Computed values

When CH3N(CH3)CH2CH2N adsorbed on Al-terminated Ni2Al3(10-11) is calculated with RPBE//rev-vdW-DF2 (remark: the same calculation in rev-vdW-DF2 missed its lab check), the ΔEf (vs. CH4(g), NH3(g), H2(g)) is 3.95 eV.

We ran HSE06 on r2SCAN+rVV10 geometries on polar orthorhombic HfO2 (space group Pca2_1) with 6.25% of the cations replaced by La and 6.25% by V (fully relaxed, one Hf28La2V2O64 SQS, uniform switching through the tetragonal P4_2/nmc structure) (remark: not checked against measurements; the tetragonal structure is distorted) and found that its switching barrier Eb is 10.4 meV per formula unit.

We ran RPBE//rev-vdW-DF2 on the elementary step NH3* + F* ⟶ NH2* + HF* on F-precovered Mo(321) at 10.8 F per nm² (lateral cell area: 1.11 nm²) (remark: it binds differently on the clean surface) and found that its transition-state destabilization relative to the clean surface, both energies referenced to the gas (positive = less stable) is 1.80 eV.

When the reaction SiH3N(CH3)2* → N(CH3)2* + SiH3* on Si-terminated IrSi(011) (axes b < a < c) precovered with 5.1 F per nm² (1.57 nm² cell) is calculated with r2SCAN+rVV10//rev-vdW-DF2 (remark: the same calculation in rev-vdW-DF2 missed its lab check on clean surfaces' barriers; it may split as it lands; the surface itself rearranges; only an estimate, as no saddle converged), the forward activation barrier from the adsorbed reactant is 0.86 eV.